First-principles data

At the PBEsol on HSE06 geometries level, the Mg_{C}-Al_{C} complex in cubic carbon (Fd-3m) (charge 0, spin 1/2, about Cs symmetry, nucleus: Mg with 9 C at 1.82 to 2.09 Å and 1 Al at 2.16 Å, part of the defect, 3.59 Å from the atom with the most spin) (remark: the isotropic part lacks core polarization) shows a ²⁵Mg isotropic hyperfine coupling constant of 0.86 MHz and an anisotropic ²⁵Mg hyperfine coupling constant b (A∥ = a + 2b) of -0.85 MHz. At the PBEsol on HSE06 geometries level, Mn on Mg's site in MgO (Fm-3m) (charge +1, spin 2, about D4h symmetry, nucleus: Mg with 6 O at 2.07 to 2.11 Å, 4.24 Å from the atom with the most spin, mean of 2 alike) (remark: the isotropic part lacks core polarization) shows a ²⁵Mg isotropic hyperfine coupling constant of -0.88 MHz and an anisotropic ²⁵Mg hyperfine coupling constant b (A∥ = a + 2b) of -0.12 MHz. At the DD-PBE0 on HSE06 geometries level, the H_{i}-Mg_{Zr} complex in monoclinic zirconia (charge 0, spin 1/2, about C1 symmetry, nucleus: Mg with 6 O at 2.05 to 2.35 Å and 1 H at 2.12 Å, part of the defect, 2.56 Å from the atom with the most spin) (remark: this charge is never the stable one; the isotropic part lacks core polarization) shows a ²⁵Mg isotropic hyperfine coupling constant of 1.91 MHz and an anisotropic ²⁵Mg hyperfine coupling constant b (A∥ = a + 2b) of -0.24 MHz. At the HSE06 level, the H_{i}-Mg_{B} complex in h-boron nitride (P6_3/mmc) (at the measured lattice, charge -1, spin 1/2, about Cs symmetry, nucleus: Mg with 4 N at 1.95 to 2.25 Å and 1 H at 2.07 Å, part of the defect, 2.36 Å from the atom with the most spin) (remark: this charge is never the stable one; the isotropic part lacks core polarization) shows a ²⁵Mg isotropic hyperfine coupling constant of -56.5 MHz and an anisotropic ²⁵Mg hyperfine coupling constant b (A∥ = a + 2b) of -4.21 MHz. According to PBEsol on HSE06 geometries, the Mg_{Ti}-Mg_{Ti} complex in rutile titanium dioxide (charge -1, spin 1/2, about C1 symmetry, nucleus: Mg with 6 O at 1.98 to 2.25 Å, part of the defect, 2.96 Å from the atom with the most spin) (remark: this charge is never the stable one; the isotropic part lacks core polarization) has a ²⁵Mg isotropic hyperfine coupling constant of -0.92 MHz and an anisotropic ²⁵Mg hyperfine coupling constant b (A∥ = a + 2b) of -0.47 MHz. According to HSE06, the Si_{Al}-Mg_{Al} complex in theta-alumina (charge -1, spin 1/2, on the Al site with 4 O at a mean 1.77 Å and the Al site with 6 O at a mean 1.93 Å, about C1 symmetry, nucleus: Mg with 6 O at 2.00 to 2.13 Å, part of the defect, 3.36 Å from the atom with the most spin) (remark: this charge is never the stable one; the isotropic part lacks core polarization) has a ²⁵Mg isotropic hyperfine coupling constant of -0.08 MHz and an anisotropic ²⁵Mg hyperfine coupling constant b (A∥ = a + 2b) of -0.05 MHz. According to PBEsol on HSE06 geometries, the Mg_{Ga}-Mg_{Ga} complex in monoclinic gallium oxide (charge +1, spin 3/2, on the Ga site with 6 O at a mean 2.00 Å and the Ga site with 6 O at a mean 2.00 Å, about C1 symmetry, nucleus: Mg with 6 O at 2.01 to 2.15 Å, part of the defect, 3.58 Å from the atom with the most spin) (remark: the isotropic part lacks core polarization) has a ²⁵Mg isotropic hyperfine coupling constant of 0.63 MHz and an anisotropic ²⁵Mg hyperfine coupling constant b (A∥ = a + 2b) of -0.04 MHz. At the r2SCAN on HSE06 geometries level, the Ti_{Si}-Mg_{Si} complex in 4H-silicon carbide (4H polytype, charge -1, spin 1/2, on the quasi-cubic site of Si and the quasi-cubic site of Si, about C1 symmetry, nucleus: Mg with 4 C at 2.07 to 2.18 Å, part of the defect, 2.18 Å from the atom with the most spin) (remark: the isotropic part lacks core polarization) shows a ²⁵Mg isotropic hyperfine coupling constant of 3.57 MHz and an anisotropic ²⁵Mg hyperfine coupling constant b (A∥ = a + 2b) of -3.14 MHz.